tetragonal Nd5AgSe8 [#82] | HSE06 hybrid DFT (remark: 4f levels left out) | calculated min. direct gap: 2.26 eV
monoclinic Na4SiSe3S [#4] | GGA-PBE | calculated min. direct gap: 2.14 eV
triclinic Hg5SCl4 [#2] | HSE06 hybrid DFT | calculated min. direct gap: 3.04 eV
orthorhombic CdTlAs [#62] | r2SCAN+rVV10 | calculated min. direct gap: 0.41 eV